First-principles data

With r²SCAN, we obtain for NiAl (CsCl prototype), Σ3 (112)[1-10] symmetric tilt GB, H interstitial (optimal segregation site, A = 0.80 nm² per solute atom) a minimum H-Ni distance from the solute of 1.58 Å, a minimum H-Al distance from the solute of 2.08 Å, a net atomic charge of the H solute (Bader) of -0.59 e and an atomic volume of the H solute (Voronoi) of 7.1 Å3.